Task: estimate the DFT-r2SCAN result for a Zn atom (bonded to 4 O and 1 H; to 4 O without the defect; 1.90 Å from the defect) at interstitial H (charge -1; as H on metal; nearest metals In at 1.8 Å, Zn at 1.9 Å, Zn at 2.5 Å, Zn at 3.0 Å and Zn at 3.0 Å) in amorphous In-Ga-Zn oxide (In:Ga:Zn = 1:3:6) (remark: not checked against measurements; a learned potential made the glass; usually not the lowest form at this charge; without the cell's charged background, about 0.2 eV higher per unit of positive charge; with the core hole its sign may differ).
Answer: initial-state Zn 1s core-level shift (CLS) from the mean Zn binding energy in the defect-free film 0.00 eV and initial-state chemical shift of the Zn 1s XPS binding energy from the same atom's defect-free value -0.03 eV

Task: estimate the optB88-vdW//rev-vdW-DF2 result for Ir(CH2CHCH2)2* → Ir(CH2CHCH2)* + CH2CHCH2* on Ir(100) (remark: this method puts whole depositions too far uphill).
Answer: reaction energy relative to isolated adsorbed species, without coadsorbate interactions -0.24 eV